Calculated properties

Within PBEsol, Ni8GeSi7 (Pm, monoclinic) (-2% (100) biaxial strain) is found to have a unit-cell parameter a of 5.680 Å, a b of 3.263 Å, a unit-cell parameter c of 10.14 Å, a crystallographic density D_x of 6.529 g cm⁻³, an average distance from each atom to its closest neighbor of 2.259 Å and a shortest Ge–neighbor distance in the first coordination shell of 2.306 Å.

Gd3ZnGe2 (gadolinium zinc germanide) (Pnma, orthorhombic) was studied in PBE+U, where its formation energy from the elements equals -0.68 eV atom⁻¹.

Within PBE, ZrPtSi (zirconium platinum silicide) (P4_222, tetragonal) (+1% uniaxial deformation along [100]) is found to have an electronic density of states near the Fermi level (within about 0.4 eV) of 0.662 states/eV per atom.

Within PBE, In4AlP3As2 (R3m, rhombohedral) (-0.8% (0001) biaxial strain) is found to have a computed bandgap of 0.27 eV.

In2Al4N5Sb (P3m1, trigonal) (+2% (0001) biaxial strain) was studied in rev-vdW-DF2, where its unit-cell parameter a equals 3.270 Å, its unit-cell parameter c equals 19.52 Å, its crystallographic density D_x equals 4.865 g cm⁻³, its average distance from each atom to its closest neighbor equals 2.041 Å, its shortest Sb–neighbor distance in the first coordination shell equals 2.772 Å and its maximum first-shell bond length around antimony equals 2.772 Å.

CuScSn2O6 (Amm2) was studied in SevenNet-0 (machine-learned potential), where its lowest zone-centre optic mode frequency (negative when imaginary) equals -114.6 cm-1.

Ti4Si3Ge (P2/m, monoclinic) was studied in PBEsol, where its unit-cell parameter a equals 4.283 Å, its b equals 3.613 Å, its unit-cell parameter c equals 7.537 Å, its crystallographic density D_x equals 4.971 g cm⁻³, its average distance from each atom to its closest neighbor equals 2.598 Å and its conventional unit-cell parameter β equals 93.79 deg.

K2NaAsCl6 (Fm-3m, cubic) (at p = 4 GPa) was studied in HSE06@PBE, where its computed bandgap equals 4.01 eV.